Computed values

## trigonal Pb5MgSeTe5 [P3m1]
PET-OMAD-S (machine-learned potential) results
heat of formation: -0.47 eV/atom

## cubic In2WBr6 [Fm-3m]
PBEsol results
heat of formation: -0.63 eV/atom

## monoclinic Pd7Sn3 [C2/m]
r2SCAN+SOC results
remark: doubtful: it includes the strain energy of another functional's geometry
heat of formation: -0.48 eV/atom

## cubic WGaBr6 [F-43m]
HSE06 results
heat of formation: -0.49 eV/atom

## Al2Ga2Se3Te3 [P2/m]
MS-B86bl results
remark: doubtful: it includes the strain energy of another functional's geometry
heat of formation: -0.40 eV/atom

## hexagonal NiWAs2 [P63/mmc]
HSE06 results
heat of formation: -0.20 eV/atom

## Zn7S3SeTe3 [R3m]
SevenNet-0 (machine-learned potential) results
heat of formation: -0.33 eV/atom

## Ni3Te4 [R-3m]
MACE-MPA-0 (machine-learned potential) results
heat of formation: -0.16 eV/atom

## triclinic Cs2AlInC4O12 [P-1]
r²SCAN results
heat of formation: -1.93 eV/atom

## orthorhombic UPb2 [Cmmm]
PBEsol results
heat of formation: 0.26 eV/atom

## cubic Ag2ZnO4 [Fd-3m]
LDA results
remark: doubtful: it includes the strain energy of another functional's geometry
heat of formation: -0.46 eV/atom

## CoPtNi2 [I-4m2]
rev-vdW-DF2 results
remark: doubtful: it includes the strain energy of another functional's geometry
heat of formation: -0.06 eV/atom

## rhombohedral Ca2Ag3Ga [R-3m]
LDA results
heat of formation: -0.37 eV/atom

## SrCaAu2Sn2 [P-3m1]
PBEsol results
heat of formation: -0.76 eV/atom

## rhombohedral Y6TaO12 [R-3]
MACE-MPA-0 (machine-learned potential) results
heat of formation: -3.55 eV/atom

## tetragonal Sr2Au3AlSi4 [P-4m2]
PBEsol results
heat of formation: -0.53 eV/atom

## tetragonal Cs2MgH4 [I4/mmm]
AM05 results
heat of formation: -0.34 eV/atom

## tetragonal NaMg4PAs2 [P4/mmm]
r²SCAN results
heat of formation: -0.70 eV/atom

## orthorhombic Li3Y3Pd2PtSi3 [Imm2]
LDA results
remark: doubtful: it includes the strain energy of another functional's geometry
heat of formation: -0.79 eV/atom

## Al3SbAs2 [P-3m1]
r²SCAN results
heat of formation: -0.17 eV/atom

## TiNbNi2Cd2 [P-3m1]
PBEsol results
heat of formation: -0.05 eV/atom

## tetragonal CdSn4S2Te3 [I4/mmm]
r²SCAN results
heat of formation: -0.30 eV/atom

## trigonal Ga2Sb4N3P3 [P3m1]
HSE06 results
heat of formation: 0.34 eV/atom

## HfPdAuAl [F-43m]
HSE06 results
heat of formation: -0.75 eV/atom